HSE06 predicts that Ag4Cu4Rh (space group I4/mmm) has a formation enthalpy of 0.1 eV per atom.
MACE-MPA-0 (machine-learned potential) gives RhU2C2 (space group I4/mmm) a formation enthalpy of -0.4 eV per atom.
PBEsol predicts that Al4CuIr3 (space group Pmmm) has a formation enthalpy of -0.8 eV per atom.
PET-OMAD-S (machine-learned potential) gives In2BPAs2 (space group Pm) a formation enthalpy of 0.1 eV per atom.
r²SCAN gives Zr3PtPdNiAl3 (space group P-62m) a formation enthalpy of -0.9 eV per atom.
LDA predicts that PdNiK4S4 (space group C2/m) (remark: doubtful: it includes the strain energy of another functional's geometry) has a formation enthalpy of -1.0 eV per atom.
RPA@r2SCAN predicts that wurtzite MgS (space group P63mc) has a formation enthalpy of -1.8 eV per atom. Measurements on MgS (Fm-3m) find a formation enthalpy of -346 kJ/mol, or -1.793 eV/atom (298.15 K).
HSE06 predicts that Zn2Au2LaIn (space group C2/m) has a formation enthalpy of -0.5 eV per atom.
vdW-DF gives CuScTe2 (space group R-3m) a formation enthalpy of -0.7 eV per atom.
MACE-MPA-0 (machine-learned potential) predicts that Al2W (space group I4/mmm) has a formation enthalpy of 0.0 eV per atom.
r2SCAN+rVV10 predicts that Al4Ni3Ru (space group P4/mmm) has a formation enthalpy of -0.7 eV per atom.
BLYP gives SnCe (space group Pm-3m) (remark: doubtful: it includes the strain energy of another functional's geometry) a formation enthalpy of -0.4 eV per atom.
rSCAN predicts that SnO2 (space group Pbca) has a formation enthalpy of -1.9 eV per atom. Experiment gives SnO2 (tetragonal, P42/mnm) a formation enthalpy of -580.7 kJ/mol (298 K).
PET-OMAD-S (machine-learned potential) gives AlCu2Au (space group P4/mmm) a formation enthalpy of -0.2 eV per atom.
r²SCAN gives ZnCdMgSe2S (space group P1) (P1 ordering, 56% unlike pairs) a formation enthalpy of -1.0 eV per atom.
SevenNet-l3i5 (machine-learned potential) gives AuMgCa2N (space group P4/mmm) a formation enthalpy of -0.7 eV per atom.
LDA predicts that Al5CuIrTi (space group P3m1) (remark: doubtful: it includes the strain energy of another functional's geometry) has a formation enthalpy of -0.4 eV per atom.
PBE+U gives Mn8Zn3NiO16 (space group P-4m2) a formation enthalpy of -1.9 eV per atom.
TM predicts that Co3MnHf2 (space group P63/mmc) (remark: not the ground state; doubtful: it includes the strain energy of another functional's geometry) has a formation enthalpy of -0.3 eV per atom.
MACE-MPA-0 (machine-learned potential) predicts that NiPdCo2Fe4 (space group P4mm) (remark: doubtful: it relaxed to a cell whose proportions differ from the given one's by over 8%) has a formation enthalpy of 0.0 eV per atom.
r²SCAN predicts that ReMoSe4 (space group Cmm2) (remark: doubtful: it includes the strain energy of another functional's geometry) has a formation enthalpy of -0.5 eV per atom.
r²SCAN predicts that FeRuLaSi2 (space group I-4m2) has a formation enthalpy of -0.7 eV per atom.
LAK gives Hg4BeSe3Te2 (space group Imm2) (remark: doubtful: it includes the strain energy of another functional's geometry) a formation enthalpy of -0.1 eV per atom.
SOGGA gives BaCaIr2O8 (space group C2) (remark: doubtful: it includes the strain energy of another functional's geometry) a formation enthalpy of -1.4 eV per atom.
PET-OMat-S (machine-learned potential) gives HfTi3MoTe10 (space group P3m1) (remark: doubtful: it includes the strain energy of another functional's geometry) a formation enthalpy of -0.6 eV per atom.
PBEsol predicts that ZrCu2Cs2Te4 (space group C2) (remark: doubtful: it relaxed to a cell whose proportions differ from the given one's by over 8%) has a formation enthalpy of -0.6 eV per atom.
PBEsol gives NiCo4Fe5 (space group P4/m) a formation enthalpy of 0.0 eV per atom.
r²SCAN predicts that Pd3Ti2 (space group Cmcm) has a formation enthalpy of -0.6 eV per atom.
PET-OMat-S (machine-learned potential) gives SrAuCu4 (space group P-6m2) a formation enthalpy of -0.2 eV per atom.
PBEsol gives Zn2SmGe2 (space group I4/mmm) a formation enthalpy of -0.4 eV per atom.
r²SCAN predicts that LaY2Sc3O9 (space group Cm) has a formation enthalpy of -3.8 eV per atom.
vdW-DF3-opt1 gives Sc2SbS (space group R-3m) a formation enthalpy of -1.5 eV per atom.